Calculated properties

| Crystal | Space group | Case | Theory | Remark | Result |
|---|---|---|---|---|---|
| N at a Σ = 11 (332)[1-10] symmetric tilt GB in body-centred cubic Mo | - | Γ = 1/0.93 atoms/nm² | RPBE | the same calculation in r2SCAN missed its lab check | ΔE_seg for the lowest-energy segregation site, bulk Mo interstitial reference (negative = attractive) -2.09 eV |
| wurtzite AlN with Ge replacing Al at the 180° domain wall on (11-20) | - | wall: armchair IDB, defect charge: +1, wall area per defect: 107 Å² | LDA on r²SCAN+rVV10 geometries | not checked against measurements; uncorrected for its images' field, which can attract the wall | domain-wall binding energy of the defect (positive = bound) -0.009 eV; magnitude of ΔE between the domains on either side of the wall 0.000 eV |
| an isolated pair of neutral Mg and S atoms | - | lowest electronic state found, relative to the separate atoms | scalar-relativistic LDA | not checked against measurements | interatomic potential energy U(r) at r = 0.125 Å 9813.4 eV; interatomic potential energy U(r) at r = 0.15 Å 7217.1 eV; interatomic potential energy U(r) at r = 0.2 Å 4224.8 eV; interatomic potential energy U(r) at r = 0.25 Å 2652.6 eV; interatomic potential energy U(r) at r = 0.3 Å 1770.4 eV; interatomic potential energy U(r) at r = 0.35 Å 1249.1 eV |
| amorphous InGaZnO₄ | - | Ga atom (bonded to 4 O; 3.75 Å from the defect) at interstitial H (charge +1; as a hydroxyl; nearest metals Zn at 2.4 Å, In at 2.7 Å, In at 2.9 Å, Zn at 2.9 Å and In at 2.9 Å) | LAK on r²SCAN geometries | such values missed their lab check; a learned potential made the glass; includes a lasting rearrangement of the glass; the sign means little, as η is near 1 | C_Q (e²qQ/h) of ⁷¹Ga 11.7 MHz |
| formation of Hf(SiH₂F)F₃ from HfF₄ and SiH₂ via gas-phase insertion | - | - | ωB97X-D3(BJ) | - | ΔrS(298 K, 1 bar) -128.4 J/(mol K); vibrational zero-point term in ΔrH 15.8 kJ mol⁻¹ |
| gaseous Ru(PhEt)(chd) | - | 10 Pa in 100 Pa of N2, PhEt: ethylbenzene, chd: 1,3-cyclohexadiene | unimolecular rate theory on PBE0-D3(BJ) | the same calculation in ωB97M-V missed its lab check on main-group rates; faster routes may be missing | log10 of the upper limit to the total single-step unimolecular decomposition rate in s⁻¹ at 100 °C -22.3; log10 of the upper limit to the total single-step unimolecular decomposition rate in s⁻¹ at 200 °C -13.3; log10 of the upper limit to the total single-step unimolecular decomposition rate in s⁻¹ at 300 °C -7.5; log10 of the upper limit to the total single-step unimolecular decomposition rate in s⁻¹ at 400 °C -3.4; temperature giving an upper bound of 0.01 s⁻¹ on the total first-order rate constant for one-step unimolecular decomposition 445 °C |
| scandium trialuminide | Pm-3m, cubic | freestanding (111) thin film (t = 2.36 nm), 10 ML thick | PBEsol on rescaled r²SCAN geometries | - | electronic density of states at the Fermi energy, N(EF) 0.386 states/(eV atom) |
| gas-phase reaction Ga(hmds)3 → Ga(hmds)2 + hmds | - | hmds: bis(trimethylsilyl)amido | r²SCAN-D4//PBE0-D3(BJ) | not checked against measurements | bond-breaking enthalpy at 298 K 361.1 kJ mol⁻¹ |
| hydroxylated bixbyite In2O3(111), with 3.4 bridging OH per nm² | - | band of the rock of CH3 bonded to Si (mixed with the antisymmetric Si-C stretch of CH3 bonded to Si; the 3rd highest in wavenumber of 3 such; 3 modes per cell) at the reacting site after the step O-H* + SiMe3(NMe2) → O-SiMe3* + HNMe2, 1.8 nm² cell | DFT (PBEsol) | such values missed their lab check in r2SCAN+rVV10; the product may have lower forms | harmonic freq. (intensity-weighted avg.) 654 1/cm |
| Si₄O₅N₂/Si(001) interface | - | Si atom (bonded to 2 O at 1.59 to 1.63 Å and 2 N at 1.72 to 1.78 Å; 2.5 Å from the defect's centre; 1.5 Å into the amorphous Si4O5N2 from the interface) at a Si dangling bond (backed by two N and one O) (charge +1; 1.4 Å into the amorphous Si4O5N2 from the interface) in a stack | r²SCAN ΔSCF on HSE06 geometries | atoms' shifts narrowly missed their lab check; one small model of the interface; the frozen core made Si's shifts 12% too large in test molecules; includes this model's interface dipole | Si 2p binding energy shift with respect to the average in the interior of defect-free silicon 4.27 eV |
| fluorite calcium fluoride | - | Cu–vacancy pair moving on the Ca sublattice, path: the lowest for long-range travel, charge -2 | HSE06 hybrid DFT | a rival form or path lies close; the supercell may bias an open shell's anisotropy; not checked against measurements | lowest eigenvalue of the saddle-point elastic dipole tensor relative to the orientation-averaged ground state (positive for lattice expansion) -0.9 eV; intermediate principal value of the saddle-point elastic dipole tensor relative to the orientation-averaged ground state (positive = expansive) 5.5 eV; highest principal value of the activation elastic dipole tensor (saddle point minus orientation-averaged ground state, positive for expansion) 13.8 eV |
| OH-terminated amorphous Al₂O₃ (7.2 OH nm⁻²) | - | tricarbonyl(cycloheptatriene)molybdenum adsorbed on a full inhibitor layer of ethanol (bound by EtOH + OH* → C2H5O* + H2O; 5.4 per nm²), less one molecule per cell,, lateral cell area 1.11 nm², under 10 Pa of gas | transition-state theory on rev-vdW-DF2//r²SCAN+rVV10 | not checked against measurements; one patch of a glass that a learned potential made; the slab has a lower form; with estimated vibrations | log10 of the fractional coverage of physisorbed or chemisorbed intact molecules in equilibrium with the gas at 250 °C, not counting reactions -7.5 |
| the gas-phase dissociative ionization e⁻ + SiCl2(CO) → SiCl2 + CO⁺ + 2 e⁻ | - | - | r²SCAN-D4//ωB97X-D3(BJ) | not checked against measurements | thermochemical threshold Eth(0 K) 13.91 eV |
| amorphous In-Zn oxide (In:Zn = 1:1) | - | O atom (bonded to 2 In and 1 Zn at 2.07 to 2.27 Å), defect-free, quenched sample 3 | HSE06 on r²SCAN geometries | such values missed their lab check; a learned potential made the glass; the sign means little, as η is near 1 | electric quadrupole coupling constant C_Q of the O-17 nucleus 3.88 MHz |
| vacancy-compensated Sc-doped Pca2₁ Hf₀.₅Zr₀.₅O₂, Sc on 6.25% of cation sites and vacancies on 1.56% of O sites | - | (111) thin film under +3% biaxial strain, one quasirandom Hf₁₅Zr₁₅Sc₂O₆₃ supercell | r²SCAN+rVV10 | - | average Bader charge per Sc atom 2.12 e; average Bader charge per Hf atom 2.73 e; average Bader charge per Zr atom 2.69 e; average Bader charge per O atom -1.36 e |
| gas-phase reaction Ge(acac)2 + H2O → Ge(OH)(acac) + Hacac | - | acac: acetylacetonato | ωB97M-V | - | modulus of the imaginary harmonic frequency of the transition structure 196 1/cm; length of the O-H bond being cleaved at the first-order saddle point 1.389 angstrom; length of the Ge-O bond being cleaved at the first-order saddle point 3.580 angstrom; dTS(O-H), forming bond 1.077 angstrom; dTS(Ge-O), forming bond 1.927 angstrom |